Computed values

ordered In$_{0.8}$Al$_{0.2}$N in Cm, No. 8 / HSE / lattice parameter along the a axis 11.39 Å / lattice parameter b 3.424 Å / unit cell dimension c 8.424 Å / calculated density 6.461 g/cm³ / mean nearest-neighbour distance 2.049 Å / ∠(a, c) of the conventional cell 119.5 degrees
AlB$_{2}$ in P6/mmm, No. 191, copper replacing aluminum, 1/18 substitution / MS0 / density of states within about 0.4 eV of the Fermi energy 0.117 states/eV per atom
ZnIn$_{2}$S$_{4}$ in P$\bar{4}$2m, No. 111 / HSE / m$_{e}$* 0.21 m_0
CaIr$_{2}$Sn$_{2}$(110) slab in P4/nmm, No. 129, slab thickness = 4.4 Å / HISS+SOC / calculated E$_{g}$ 0.0 eV
ordered Ba$_{2}$AuAs$_{0.5}$P$_{0.5}$ in P2/m, No. 10, neutral copper interstitial defect, pure-element reservoirs, 32-atom supercell / r²SCAN / formation enthalpy 0.7 eV
SbAsTe3 in C2/m / OFR2 (remark: doubtful: it includes the strain energy of another functional's geometry) / heat of formation 0.0 eV per atom
Hf$_{4}$Zr$_{2}$C$_{5}$ in R$\bar{3}$m, No. 166, niobium replacing hafnium (site 1 of 2), 1/12 substitution / PET-OMAD-S (machine-learned potential) / substitutional energy 0.0 eV
PdPS in Pbcn, sheet, 2 layers / DFT-LDA / conduction band minimum below the vacuum level 4.8 eV
Ag$_{2}$CuPS$_{4}$(100) slab in I$\bar{4}$, No. 82, slab thickness = 8.3 Å / r²SCAN / surface energy γ 0.4 J/m²
LaFeCoB2 in I-4m2 / r²SCAN / density of states within about 0.2 eV of the Fermi energy 0.379 states/eV per atom
WPt$_{3}$(100) slab in Pmmn, No. 59, slab thickness = 4.5 Å / GGA-PBEsol / surface energy γ 2.1 J/m²
CoNi4 in R-3m / MEAM (force field) (remark: without LO-TO splitting) / highest Γ-point phonon frequency 301 cm-1
K$_{2}$SnHfSe$_{4}$ in P2/m, No. 10, gallium replacing tin, 1/4 substitution / vdW-DF-cx (remark: doubtful: it includes the strain energy of another functional's geometry) / substitutional energy 0.3 eV
Nb$_{6}$Mo$_{5}$Mn in Immm, No. 71, neutral molybdenum vacancy (site 3 of 3), pure-element reservoirs, 24-atom supercell / r²SCAN / formation enthalpy 2.7 eV
Mg$_{2}$AuZn$_{3}$ in R$\bar{3}$m, No. 166 / OFR2 / density of states within about 0.4 eV of the Fermi energy 0.252 states/eV per atom
monoclinic wolframite-type CuWO4 in P2/c, (001) surface, 5.0 Å film / HSE (remark: not the ground state) / ionisation energy 8.7 eV
TaW2Mo in Imm2, neutral Mo vacancy, 36-atom cell / r2SCAN+SOC / density of states within about 0.4 eV of the Fermi energy 0.491 states/eV per atom
NpOS in P4/nmm, No. 129 / HSE / largest single-site spin moment (m$_{max}$) 2.706 Bohr magnetons
Ni$_{2}$AuCu(110) slab in P4mm, No. 99, slab thickness = 3.8 Å / HSEsol / density of states within about 0.2 eV of the Fermi energy 0.158 states/eV per atom / near-E$_{F}$ spin polarization 32.81 % / largest single-site spin moment (m$_{max}$) 0.976 Bohr magnetons
IrCo$_{2}$Pt(11$\bar{2}$0) slab in R$\bar{3}$m, No. 166, slab thickness = 6.6 Å / GGA-PBEsol / magnetic moment 1.1 μB/atom
ScNi2Au in P4/mmm / r2SCAN+rVV10 (remark: doubtful) / density of states within about 0.4 eV of the Fermi energy 0.331 states/eV per atom
VMnRuCo in F-43m, (110) surface, 8.2 Å film / r2SCAN+rVV10 (remark: doubtful) / magnetic moment 1.1 μB/atom
RuCu$_{4}$Ni$_{4}$ in I4/mmm, No. 139 / GGA-PBEsol / ν (Hill average) 0.333 / longitudinal wave velocity of the polycrystalline aggregate 5.655 km/s / S-wave velocity of the polycrystalline material 2.829 km/s / elastic Debye temperature θ$_{D}$ 422.2 K
LaRhPF in P4/nmm, (100) surface, 5.8 Å film / r2SCAN+SOC (remark: doubtful: it includes the strain energy of another functional's geometry) / surface energy γ 1.3 J/m²
Pt2AuCu in P63/mmc, (11-20) surface, 5.5 Å film / r²SCAN / density of states within about 0.2 eV of the Fermi energy 0.907 states/eV per atom
CeRuSi$_{3}$(100) slab in I4mm, No. 107, slab thickness = 6.2 Å / HSE / density of states within about 0.2 eV of the Fermi energy 0.519 states/eV per atom
gamma-Ti3O5 in C2/c, Rh substituting for Ti (site 1 of 2), 1 in 12 / GFN1-xTB (tight binding) / density of states within about 0.4 eV of the Fermi energy 1.106 states/eV per atom
Ti$_{6}$N in C2/m, No. 12, hafnium replacing titanium, 1/24 substitution / r2SCAN+SOC / density of states within about 0.4 eV of the Fermi energy 0.829 states/eV per atom
Ni$_{3}$AgAl$_{2}$ in P4/mmm, No. 123 / GGA-PBEsol / volume 12 Å³ per atom
Zr$_{5}$CoPb$_{3}$ in P6$_{3}$/mcm, No. 193, platinum replacing cobalt, 1/4 substitution / r²SCAN / density of states within about 0.4 eV of the Fermi energy 0.826 states/eV per atom
gupeiite (Fe$_{3}$Si), vanadium replacing silicon, 1/8 substitution / PET-OMat-S (machine-learned potential) / substitutional energy 1.0 eV
NbAu$_{2}$ in P6/mmm, No. 191, cadmium replacing gold, 1/18 substitution / v2-sregTM / density of states within about 0.4 eV of the Fermi energy 0.461 states/eV per atom